First-principles data

| compound | system | method | remark | ε∞ (E ⊥ c) | optical dielectric constant along the c-axis |
|---|---|---|---|---|---|
| wurtzite-phase ZnO in which sulfur occupies 8.33% of the anion positions | Zn48O44S4 supercell, zero stress | DFT-r2SCAN | the same calculation in r2SCAN+rVV10 missed its lab check | 4.46 | 4.60 |